Within r2SCAN+rVV10, the etch step *AlCl + *Cl → AlCl2(g) (the Al is an adatom, and takes Cl from the terrace) on Al(111) with 5.4×10¹⁴ Cl/cm² on its terrace (1.10 nm² cell) (remark: not checked against measurements; another form of the site takes a further ligand with no barrier; the open-shell product is less sure) is found to have a reaction energy (to the separated products) of 1.72 eV.